Task: estimate the SCAN+rVV10 result for In₄MnMgSe₈ (R3m).
Answer: total magnetic moment per atom 0.36 μB/atom

Q: What does r2SCAN+D3(BJ)-ATM give for P at the O position (next to 2 Ta) in Ca₂Ta₂O₇ (calcium pyrotantalate) (Fd-3m) (1-in-28 replacement)?
A: The theoretical energy separation between the highest filled and lowest empty states is 0.484 eV.

Q: What does r²SCAN give for PtMoHf₂Si₂ (Pmc2₁)?
A: The near-Fermi-level density of states (DOS, window half-width ≈ 0.4 eV) is 0.623 states/eV per atom.

Task: estimate the HSE06 result for the (100) surface of InGa2Al2P5 (I-4m2) (5.9 Å film).
Answer: CBM depth below vacuum 4.88 eV